r2SCAN meta-GGA predicts that LiCo2F6 (P42/mnm) (remark: the magnetic order is undecided) has a maximum atomic magnetic moment μ<sub>max</sub> of 2.89 Bohr magnetons and a μ_0M_s of 0.85 T.
r²SCAN+U gives NaNi2O4 (P2/m) (remark: the magnetic order is undecided) a maximum atomic magnetic moment μ<sub>max</sub> of 1.00 Bohr magnetons, a μ_0M_s of 0.00 T and an E(lowest non-FM order) − E(FM) of 0.0 meV per magnetic atom.
r²SCAN+U predicts that nickel dichloride (Pnnm, no. 58) has a maximum atomic magnetic moment μ<sub>max</sub> of 1.67 Bohr magnetons, a μ_0M_s of 0.00 T and an E(lowest non-FM order) − E(FM) of -40 meV per magnetic atom. Experiment gives NiCl2 (CdCl2 type, R-3m) an ordered moment of 2.11 μB (for Ni).
r²SCAN+U predicts that Rb3Li2Mn3O8 (P2) has a maximum atomic magnetic moment μ<sub>max</sub> of 3.11 Bohr magnetons, a μ_0M_s of 0.00 T and an E(lowest non-FM order) − E(FM) of -96.8 meV per magnetic atom.
r2SCAN meta-GGA gives MgNi2 (Fd-3m) (remark: the magnetic order is undecided) a maximum atomic magnetic moment μ<sub>max</sub> of 0.33 Bohr magnetons, a μ_0M_s of 0.18 T, an abs((N_↑ − N_↓)/(N_↑ + N_↓)) at E<sub>F</sub> of 34 % and an E(lowest non-FM order) − E(FM) of 5 meV per magnetic atom.
r2SCAN meta-GGA predicts that PtRhCo<sub>2</sub> (P4/mmm, no. 123) has a maximum atomic magnetic moment μ<sub>max</sub> of 2.22 Bohr magnetons, a μ_0M_s of 1.22 T, an abs((N_↑ − N_↓)/(N_↑ + N_↓)) at E<sub>F</sub> of 55 % and an E(lowest non-FM order) − E(FM) of 52 meV per magnetic atom.
r²SCAN+U gives FeP<sub>2</sub>O<sub>6</sub> (I4<sub>1</sub>22, no. 98) a maximum atomic magnetic moment μ<sub>max</sub> of 3.42 Bohr magnetons, a μ_0M_s of 0.00 T and an E(lowest non-FM order) − E(FM) of -1 meV per magnetic atom.
r2SCAN meta-GGA gives CaZrCoSi (P4/nmm) a maximum atomic magnetic moment μ<sub>max</sub> of 0.94 Bohr magnetons, a μ_0M_s of 0.00 T, an abs((N_↑ − N_↓)/(N_↑ + N_↓)) at E<sub>F</sub> of 0.0 % and an E(lowest non-FM order) − E(FM) of -21 meV per magnetic atom.